Calculations on a neutral Al vacancy (site 3 of 3) in Al5ZnSc6 (Cmmm) (36-atom supercell, referenced to the pure elements) with DFT-HSE06 (remark: doubtful: it includes the strain energy of another functional's geometry) yield a defect formation energy of 1.70 eV.

With HSE03, we obtain for Sn2Ni2ScLa(10-10) (P-3m1) (15.3 Å thick film) (remark: doubtful: it includes the strain energy of another functional's geometry) a surface energy of 1.61 J/m2.

With vdW-DF-cx, we obtain for Ru substituting for Co (next to 1 Cu, 1 In and 6 Sb) in In3Cu2Co2Sb3 (P3m1) (1 in 6) (remark: doubtful: it includes the strain energy of another functional's geometry) a substitution energy of 0.08 eV.

With DFT (LDA), we obtain for the (0001) surface of MgNi3 (P63/mmc) (4.1 Å film) a work function of 4.40 eV.

Calculations on ZnSrGe (P-6m2) with PET-OMat-S (machine-learned potential) yield a volume of 25.3 Å³/atom.

Calculations on a substitutional Sb impurity at the Ge site in cubic Lu2Ge2O7 (1 in every 8 substituted) with rev-vdW-DF2 (remark: doubtful: it includes the strain energy of another functional's geometry) yield a substitution energy of 3.38 eV.

With DFT (LDA), we obtain for Cs2SnBrI3 (Immm) (remark: doubtful: it includes the strain energy of another functional's geometry) an energy of formation of -1.43 eV/atom.

Calculations on neutral antisite Zn on the Se sublattice (site 5 of 6) in ZnCd5Se6 (P3m1) (36 atoms/cell) with DFT-HSE06 (remark: doubtful: the moment doesn't fit the electron count, so bands are partly filled on this k-mesh) yield a calculated widest gap near the Fermi level of 0.762 eV, a calculated gap between filled and empty levels of 0.000 eV, a net spin moment of the cell of 1.5 μB and a largest spin moment on one atom of 0.188 μB.

Calculations on a (110) film of HfIrSn (about 9 Å thick, with Pt for the outermost Ir) with HISS+SOC yield a calculated band gap of 0.00 eV.

Calculations on a neutral N vacancy in AlTi3CN MAX phase (P-3m1) (48-atom supercell, referenced to the pure elements) with DFT-r2SCAN yield a defect formation energy of 3.97 eV.

Calculations on Re4YSi2 (P4_2/mnm) with HSE12s yield a density of states within about 0.4 eV of the Fermi level of 0.370 states/eV per atom.

Calculations on GaBiSe3(010) (P2_1/m) (3.9 Å thick film) with DFT-PBEsol yield a surface energy of 0.21 J/m2.

Calculations on the neutral H interstitial in Ru2La3 (R-3c) (30-atom supercell, La-rich conditions) with DFT-r2SCAN (remark: doubtful: the cells may differ in a second way, such as a distortion that only some of them made, so their differences needn't come from the stated change) yield a defect formation energy of -0.67 eV.

With HSE12, we obtain for a substitutional Ga impurity at the Au site in Ag3Au (Pnma) (1 in every 8 substituted) a density of states within about 0.4 eV of the Fermi level of 0.225 states/eV per atom.

With PET-OMat-S+D3(BJ) (machine-learned potential), we obtain for Al3GaInSb5 (Cm) (remark: without LO-TO splitting) a top optical phonon of 320 cm-1.

Calculations on neutral antisite Tl on the Ag sublattice in Tl2AgPdCl6 (Fm-3m) (40 atoms/cell) with DFT-r2SCAN yield a density of states within about 0.4 eV of the Fermi level of 0.232 states/eV per atom.